Computed values

gaseous C5Me5H, name: pentamethylcyclopentadiene / binary-encounter-Bethe (BEB) theory on Hartree-Fock orbitals with an ωB97M-V threshold / peak total electron-impact ionization cross section: 24.4 Å²
a-InGaZnO4, O atom (bonded to 1 In, 1 Ga and 2 Zn; 3.70 Å from the defect) at interstitial H (charge +1; as a hydroxyl; nearest metals Zn at 2.5 Å, Ga at 2.5 Å, In at 2.6 Å, In at 3.4 Å and In at 3.4 Å) / r2SCAN (remark: not checked against measurements; a learned potential made the glass; without the cell's charged background, about 0.2 eV higher per unit of positive charge; with the core hole its sign may differ) / initial-state O 1s binding-energy shift (relative to its element's mean in the defect-free film): 0.40 eV / initial-state O 1s binding-energy shift (relative to the same atom without the defect): 0.14 eV
W at the (10-12)[1-210] symmetric tilt grain boundary in hcp Ru, boundary loaded with 1.46 solute atoms per nm² / PBEsol (remark: the same calculation in r2SCAN missed its lab check) / segregation energy from its most stable site in bulk Ru (negative if bound) (most stable site): -0.25 eV
gaseous InCl(OH2)⁻, doublet, in loosely held pieces, anion of: aquachloroindium / ωB97X-D3(BJ) / Hirshfeld charge on the In atom: -0.35 e / Hirshfeld charge on the Cl atom: -0.48 e / Hirshfeld spin population on the In atom: 0.87 / Hirshfeld spin population on the Cl atom: 0.04